Task: estimate the DFT (PBE) result for a two-dimensional (2D) nanosheet of ordered Sb2Se1.5Te1.5 (uniaxial strain εxx = +2.25%, x ∥ shortest lattice vector).
Answer: energy relative to the unstrained cell 2.795 meV/atom and uniaxial stress, positive in tension 1.303 N/m

Q: What does rigid-ion Morse (force field) give for LiNbO3-type magnesium metastannate (uniaxially strained by -1% along [0001])?
A: The energy relative to the unstrained cell is 0.796 meV/atom and the uniaxial stress, positive in tension is -2.281 GPa.

Q: What does DFT (r2SCAN) give for Sr2IrVO6 (space group I4/m, tetragonal) (+2% (110) biaxial strain)?
A: The energy relative to the unstrained cell is 9.315 meV/atom and the mean in-plane stress, positive in tension is 6.426 GPa.

Task: estimate the PET-OMat-S (machine-learned potential) result for T′-phase lanthanum cuprate (uniaxial strain ∥ [110]: +3.6%, transverse dimensions constant).
Answer: energy relative to the unstrained cell 14.99 meV/atom and uniaxial stress, positive in tension 8.982 GPa

Q: What does DFT (r2SCAN) give for ordered Si0.5Ge0.5 (space group Amm2, orthorhombic) (+2.4% (100) biaxial strain)?
A: The energy relative to the unstrained cell is 14.89 meV/atom and the mean in-plane stress, positive in tension is 4.413 GPa.

Task: estimate the DFT-LDA result for TiSi2C3 (space group P3m1) (-1.5% biaxial strain in the (0001) plane).
Answer: energy relative to the unstrained cell 7.486 meV/atom and mean in-plane stress, positive in tension -7.386 GPa

Task: estimate the PBE+D3(BJ) result for ZrCl4 (space group P2/c) (+0.75% biaxial strain in the (010) plane).
Answer: energy relative to the unstrained cell 0.098 meV/atom and mean in-plane stress, positive in tension 0.194 GPa

Task: estimate the DFT (PBEsol) result for ordered Ga1.5Al0.5O3 (space group Cm, monoclinic) (uniaxial strain ∥ [010]: +2%, transverse dimensions constant).
Answer: energy relative to the unstrained cell 3.914 meV/atom and uniaxial stress, positive in tension 6.496 GPa

Task: estimate the DFT (PBE) result for Ba4PbSn5O15 (space group P4/mmm, tetragonal) (+2% (001) biaxial strain).
Answer: energy relative to the unstrained cell 9.054 meV/atom and mean in-plane stress, positive in tension 5.029 GPa

Q: What does DFT (PBEsol) give for ordered Mg0.5Hg0.5S (space group R3m, rhombohedral) (-3.6% biaxial strain in (0001), no Poisson relaxation)?
A: The energy relative to the unstrained cell is 28.30 meV/atom and the mean in-plane stress, positive in tension is -5.624 GPa.

Task: estimate the SevenNet-l3i5 (machine-learned potential) result for anatase titanium dioxide (space group I41/amd, tetragonal) (-3% biaxial strain in (100), no Poisson relaxation).
Answer: energy relative to the unstrained cell 27.98 meV/atom and mean in-plane stress, positive in tension -13.76 GPa

Task: estimate the DFT (PBEsol) result for ScCdInO4 (space group R3m, rhombohedral) (-1% (11-20) biaxial strain).
Answer: energy relative to the unstrained cell 1.504 meV/atom and mean in-plane stress, positive in tension -1.612 GPa

Q: What does DFT (PBE) give for GaSb (gallium antimonide) (+2% (001) biaxial strain)?
A: The energy relative to the unstrained cell is 5.161 meV/atom and the mean in-plane stress, positive in tension is 1.417 GPa.

Q: What does SevenNet-0 (machine-learned potential) give for TiMo2Si2C5 (space group R3m) (+3% uniaxial strain along [1-100])?
A: The energy relative to the unstrained cell is 4.877 meV/atom and the uniaxial stress, positive in tension is 4.460 GPa.

Q: What does DFT (PBEsol) give for ordered CuIn0.5Al0.5O2 (space group C2/m, monoclinic) ([001], [010] shear strain component = +4.5%)?
A: The energy relative to the unstrained cell is 5.549 meV/atom and the shear stress is 3.341 GPa.

Q: What does DFT (r2SCAN) give for WMo2N3 (space group P-6m2, hexagonal) (+2% biaxial strain in (11-20), no Poisson relaxation) (remark: doubtful)?
A: The energy relative to the unstrained cell is 21.98 meV/atom.

Task: estimate the PBEsol+D3(BJ) result for GaN (gallium nitride) (+2.4% (10-10) biaxial strain).
Answer: energy relative to the unstrained cell 14.93 meV/atom and mean in-plane stress, positive in tension 8.579 GPa

Task: estimate the DFT (PBEsol) result for Li2PdIn (space group F-43m, cubic) (uniaxially strained by -1% along [111]) (remark: doubtful: it includes the strain energy of another functional's geometry).
Answer: energy relative to the unstrained cell -0.981 meV/atom

Q: What does DFT (PBEsol) give for ordered Ga0.75Al0.25Sb (space group P3m1, trigonal) ([1-100], [11-20] shear strain component = +2.25%)?
A: The energy relative to the unstrained cell is 1.543 meV/atom and the shear stress is 0.680 GPa.

Task: estimate the DFT (PBEsol) result for BaZnOS (barium zinc oxysulfide) (space group Cmcm, orthorhombic) (+2.4% (100) biaxial strain).
Answer: energy relative to the unstrained cell 7.887 meV/atom and mean in-plane stress, positive in tension 2.990 GPa

Q: What does GFN1-xTB (tight binding) give for RuNi3Si4 (space group Pm, monoclinic) (-0.5% (001) biaxial strain) (remark: doubtful: it relaxed to a cell whose proportions differ from the given one's by over 8%)?
A: The energy relative to the unstrained cell is 0.258 meV/atom and the mean in-plane stress, positive in tension is -0.764 GPa.

Q: What does Stillinger-Weber (force field) give for ordered Cd0.5Hg0.5Se (space group P3m1, trigonal) (-4.5% biaxial strain in (11-20), no Poisson relaxation)?
A: The energy relative to the unstrained cell is 45.96 meV/atom and the mean in-plane stress, positive in tension is -6.365 GPa.

Task: estimate the PET-OMAD-S (machine-learned potential) result for Sc2InN3 (space group Immm, orthorhombic) (+2.4% biaxial strain in (001), no Poisson relaxation).
Answer: energy relative to the unstrained cell 18.31 meV/atom and mean in-plane stress, positive in tension 10.00 GPa

Task: estimate the GFN1-xTB (tight binding) result for ordered Ge0.125Si0.875 (space group P-43m, cubic) (uniaxially strained by -2% along [111]).
Answer: energy relative to the unstrained cell 3.822 meV/atom and uniaxial stress, positive in tension -2.744 GPa

Q: What does DFT (PBE) give for Co2B (space group I4/mcm) (+3% biaxial strain in the (001) plane) (remark: doubtful)?
A: The energy relative to the unstrained cell is 20.11 meV/atom.

Q: What does PET-OMAD-S (machine-learned potential) give for A15 Nb3Pt (space group Pm-3n) (+3% biaxial strain in the (111) plane)?
A: The energy relative to the unstrained cell is 22.39 meV/atom and the mean in-plane stress, positive in tension is 6.907 GPa.

Q: What does PET-OMat-S (machine-learned potential) give for Fe2Ni3 (space group P-3m1, trigonal) (-3% (0001) biaxial strain)?
A: The energy relative to the unstrained cell is 9.918 meV/atom and the mean in-plane stress, positive in tension is -7.315 GPa.

Task: estimate the PET-OMAD-S (machine-learned potential) result for Y2InN3 (space group P-3m1) (+2% uniaxial strain along [0001], other dimensions held).
Answer: energy relative to the unstrained cell 4.931 meV/atom and uniaxial stress, positive in tension 5.772 GPa

Q: What does PET-OMat-S+D3(BJ) (machine-learned potential) give for BaNCSCl (space group P21/m, monoclinic) (uniaxially strained by +3% along [010])?
A: The energy relative to the unstrained cell is 1.475 meV/atom and the uniaxial stress, positive in tension is 0.716 GPa.

Task: estimate the PET-OMAD-S (machine-learned potential) result for Hf2Ti2C3N (space group R-3m) (-1.5% uniaxial strain along [0001]).
Answer: energy relative to the unstrained cell 3.139 meV/atom and uniaxial stress, positive in tension -6.059 GPa

Task: estimate the DFT (PBEsol) result for Na3Cl2Br (space group I4/mmm, tetragonal) (+2% (110) biaxial strain).
Answer: energy relative to the unstrained cell 2.323 meV/atom and mean in-plane stress, positive in tension 1.027 GPa

Task: estimate the SevenNet-0 (machine-learned potential) result for SnS2 (tin disulfide) (space group I4/m, tetragonal) (uniaxially strained by +1.5% along [001]).
Answer: energy relative to the unstrained cell 0.891 meV/atom and uniaxial stress, positive in tension 0.672 GPa